r2SCAN+rVV10 predicts that the coincidence interface of Al-terminated θ-CuAl2(001) with two sheets of graphene (matched at 3:20 surface cells, rotated by 15°, graphene strained by 3.5% and -0.4%) (remark: not checked against measurements; an idealized interface; the partner is strained, as a thick film wouldn't be; a lower structure may exist) has a work of cleaving inside the CuAl2, leaving its interfacial layer attached of 2.40 J/m².
rev-vdW-DF2//r2SCAN+rVV10 predicts that methoxo(methyl)bis(methylcyclopentadienyl)hafnium adsorbed on a full inhibitor layer of acetic acid (bound by AcOH + NH2* → C2H3O2* + NH3; 4.3 per nm²), less one molecule per cell, on a-Si₃N₄ with 4.3 NH₂/nm² and 4.3 NH/nm² (surface cell area 1.16 nm²) (remark: not checked against measurements; one patch of a glass that a learned potential made; the slab has a lower form) has a molecular adsorption energy (negative if bound) of -0.95 eV.
DD-PBE0 on HSE06 geometries gives an Al dopant on a Si site paired with a F dopant on an O site in α-quartz silicon dioxide (charge +1, spin 1/2, about C1 symmetry, nucleus: F with 1 Si at 1.68 Å and 1 Al at 1.81 Å, part of the defect, 2.77 Å from the atom with the most spin) (remark: HSE06, which gave the structure, may spread the hole too far) an isotropic ¹⁹F hyperfine coupling a of -11.8 MHz, an axial ¹⁹F hyperfine coupling b (A∥ = a + 2b) of 1.48 MHz and a net spin on the atom (in its Voronoi cell) of -0.002 electrons.
r2SCAN with semicore states gives an O atom (bonded to 1 In, 1 Ga and 1 Zn at 1.85 to 2.09 Å) in amorphous phase of In-Ga-Zn-O with 3:2:1 cation stoichiometry (defect-free, melt-quenched sample 2) (remark: such values missed their lab check; a learned potential made the glass) a quadrupole coupling C_Q of ¹⁷O of 5.56 MHz.
DFT (r2SCAN) predicts that a F dopant on a N site paired with a Ga vacancy in wurtzite gallium(III) nitride in P6₃mc, no. 186 (net magnetization 1 μB (q = +2), 2 μB (q = +1)) (remark: the spin is unsure; may be a broken-symmetry spin state; one charge would lose its carrier to a band) has a mass-weighted displacement ΔQ between the charge states (+2/+1) of 1.38 amu^½ Å and a largest displacement of an atom between the charge states (+2/+1) of 0.12 Å.
PBE0-D3(BJ)//ωB97X-D3(BJ) gives the gas-phase dissociative electron attachment e⁻ + Ti(OiPr) → Ti⁻ + OiPr (remark: not checked against measurements; a ground state's spin is unsure) a thermochemical threshold energy at 0 K of 3.82 eV.
PBE0-D3(BJ) on r2SCAN+rVV10 geometries gives the reaction Hf-O + NH3 → Hf-NH2 + H-O of one molecule with one Hf-O bond in non-crystalline HfSiO₄ (single representative site, r(Hf–O) = 2.11 Å, 6 O on the attacked Hf, 1 Si + 2 Hf on the leaving O, angles to the bond 92°/135°) (remark: a learned potential made the glass) a theoretical gap of the cell at Γ (before the molecule comes) of 6.57 eV and a theoretical gap of the cell at Γ (with the molecule beside it, before it reacts) of 6.55 eV.
LAK on r2SCAN geometries predicts that an O atom (bonded to 2 In and 1 Ga; 3.28 Å from the defect) at an O vacancy holding one H (charge -1; as H on metal; the missing O was bonded to 3 In; nearest metals In at 1.9 Å, In at 1.9 Å, In at 2.0 Å, Zn at 2.9 Å and Ga at 3.5 Å) in melt-quenched amorphous InGaZnO₄ (quench rate 3 K/ps) (remark: such values missed their lab check; a learned potential made the glass; metals trap two of the electrons, and in HSE06 such forms are almost never as stable as charge +1; includes a lasting rearrangement of the glass) has a quadrupole coupling C_Q of ¹⁷O of 4.96 MHz.